1. carborundum (space group C2/m), -1.2% uniaxial strain along [100]: DFT-r2SCAN E(ε) − E(0) 2.091 meV/atom, tension-positive uniaxial stress -5.188 GPa
2. Ge2O7ScY (space group C2), -1.6% biaxial strain in the (001) plane: MACE-MPA-0 (machine-learned potential) E(ε) − E(0) 4.041 meV/atom, mean in-plane normal stress in the tension-positive convention -3.032 GPa
3. Co2N (space group Pnnm), +5.4% shear strain between [001] and [100]: PET-OMAD-S (machine-learned potential) E(ε) − E(0) 7.821 meV/atom, shear stress τ 5.333 GPa
4. wurtzite ZnS (space group P63mc), -2.4% uniaxial strain along [11-20], other dimensions held: Stillinger-Weber (force field) E(ε) − E(0) 4.971 meV/atom, tension-positive uniaxial stress -3.714 GPa
5. ordered In0.5Al0.5P0.75As0.25 (space group R3m), +2% uniaxial strain along [0001]: DFT-r2SCAN E(ε) − E(0) 3.839 meV/atom, tension-positive uniaxial stress 2.607 GPa
6. AlAs2B (space group Pmm2), -3% biaxial strain in the (001) plane: PET-OMat-S+D3(BJ) (machine-learned potential) E(ε) − E(0) 17.23 meV/atom, mean in-plane normal stress in the tension-positive convention -5.394 GPa
7. Al6N5P (space group P31m), +1.2% biaxial strain in the (0001) plane: LAK E(ε) − E(0) 4.168 meV/atom, mean in-plane normal stress in the tension-positive convention 4.704 GPa
8. β-cristobalite SiO2 (space group I-42d), +4.5% shear strain between [110] and [001]: Tersoff (force field) E(ε) − E(0) 3.815 meV/atom, shear stress τ 1.724 GPa
9. Ga4O8Si (space group C2/m), +4.5% biaxial strain in the (001) plane, other dimensions held: PET-OMAD-S (machine-learned potential) E(ε) − E(0) 49.57 meV/atom, mean in-plane normal stress in the tension-positive convention 15.38 GPa
10. Ba2BiNbO6 (space group R-3), +1% biaxial strain in the (0001) plane: DFT-r2SCAN E(ε) − E(0) 2.270 meV/atom, mean in-plane normal stress in the tension-positive convention 2.307 GPa
11. BiO3Sc (space group Cc), +3% biaxial strain in the (001) plane: PET-OMAD-S (machine-learned potential) E(ε) − E(0) 9.669 meV/atom, mean in-plane normal stress in the tension-positive convention 3.611 GPa
12. Cd2HgZnTe4 (space group P3m1), +4.5% shear strain between [0001] and [11-20]: DFT (LDA) E(ε) − E(0) 2.752 meV/atom, shear stress τ 0.609 GPa